DFT results

monoclinic In3Al2GaN5Sb (Cm); r²SCAN; mean atomic volume: 16 Å3/atom
rhombohedral ordered Cd0.6Mg0.4S0.2Se0.8 (R3m); MACE-MPA-0 (machine-learned potential); mean atomic volume: 28 Å3/atom